DFT-PBEsol run on Ge₃S₂Te [P3̄m1] (remark: doubtful: the gap is so narrow that the bands may be crossed or inverted) finished: theoretical band gap = 0.11 eV
DFT-PBEsol run on LiCaSb [P4/nmm] finished: bulk modulus B = 39 GPa
DFT (LDA) run on TiSn₂S₄Se₂ [P3̄m1], +1.6% biaxial strain in (0001), no Poisson relaxation finished: theoretical smallest valence-to-conduction band gap at the same k-point = 0.228 eV
DFT-PBE run on HfTiMo₂CN₃ [P3m1], uniaxial strain ε = +3.6% along [11̄00] finished: lattice constant a = 3.018 Å, unit cell dimension c = 11.29 Å, calculated density = 9.032 g/cm^3, mean NN distance = 2.192 Å, min. Ti–1NN distance = 2.165 Å, longest Ti bond length in the first coordination shell = 2.212 Å
DFT (r2SCAN) run on open-framework silicon (Si24) [Cmcm] finished: transverse acoustic velocity vT in polycrystalline form = 4.953 km s⁻¹, elastic Debye temperature θD = 586.9 K [observed: Si (Fd-3m): transverse speed of sound 5.34 km/s, Debye temperature 640 K (bulk value)]
DFT-PBEsol run on BaGeSi [R3m] finished: mean atomic volume = 28.0 Å³ per atom
MACE-MPA-0 (machine-learned potential) run on Sr₂ZrRuO₆ [C2/m] (remark: without LO-TO splitting) finished: ω_max(Γ) = 715 cm^-1
DFT-PBE run on MnS [R-3m], -1.6% biaxial strain in the (0001) plane finished: total magnetic moment per atom = 0.00 μB per atom
r2SCAN+rVV10 run on H₂FeO₂, 2D slab, isotropic in-plane strain of +1% finished: EA = 1.14 eV
DFT-PBE run on CrHfCN [P4/mmm] finished: total magnetic moment per atom = 0.55 μB per atom
rVV10 run on HfGeSn₂O₈ [Pmm2] finished: formation energy = -2.05 eV atom⁻¹
MACE-MPA-0 (machine-learned potential) run on 24R-silicon carbide, +1.5% biaxial strain in (0001), no Poisson relaxation finished: E_strain = 8.529 meV/atom, mean in-plane normal stress in the tension-positive convention = 8.400 GPa